We ran r2SCAN on Y$_{3}$Au$_{4}$Ga$_{7}$ [C2/m] and found that its Y 4d orbital occupancy per atom is 2.1, its occupied Y 4d band centre relative to E$_{F}$ is -2.67 eV, its Au 5d orbital occupancy per atom is 9.5, its occupied Au 5d band centre relative to E$_{F}$ is -5.52 eV, its Ga 4s orbital occupancy per atom is 1.2 and its occupied Ga 4s band centre relative to E$_{F}$ is -6.75 eV. We ran r2SCAN on MgPdAgAl [F$\bar{4}$3m] and found that its formation energy per atom is -0.50 eV per atom. We ran r2SCAN on YbNi$_{2}$Zn$_{3}$ [P6/mmm] and found that its mean Bader charge on ytterbium atoms is 1.41 e, its mean Bader charge on nickel atoms is -0.52 e and its mean Bader charge on zinc atoms is -0.12 e. When CaPbVCl6 [P-31c] is calculated with r²SCAN with spin–orbit coupling, the anisotropy constant K is -0.034 MJ/m³ and the E$_{MAE}$ is -0.051 meV per magnetic atom. When SrRh6GeSb3 [P-6m2] is calculated with r2SCAN, the Sb 5s orbital occupancy per atom is 1.5, the occupied Sb 5s band centre relative to E$_{F}$ is -10.42 eV, the Sb 5p orbital occupancy per atom is 3.3 and the occupied Sb 5p band centre relative to E$_{F}$ is -4.26 eV. When Ba3SrSn2 [Ibam] is calculated with r2SCAN, the bandgap pressure coefficient α$_{P}$ is -152 meV/GPa, the theoretical band-gap deformation potential dE_g/d ln V is 2.84 eV, the theoretical rate of change of the minimum vertical gap with the natural logarithm of volume is 2.84 eV and the incompressibility K is 18.7 GPa. When Cs8H5F3 [R-3m] is calculated with r²SCAN+rVV10, the average QTAIM atomic volume of Cs is 39.3 Å^3, the average QTAIM atomic volume of H is 18.8 Å^3 and the average QTAIM atomic volume of F is 18.1 Å^3. We ran r2SCAN on MgPdIn$_{3}$ [P2$_{1}$/c] and found that its ħω_p is 5.92 eV, its rms band velocity at the Fermi level is 8.88 ×10⁵ m/s, its ρ$_{0λ}$ product is 13.3 ×10⁻¹⁶ Ω m², its smallest intraband plasma frequency is 5.54 eV, its ħω_p (max) is 6.24 eV and its best-axis ρλ is 12.0 ×10⁻¹⁶ Ω m².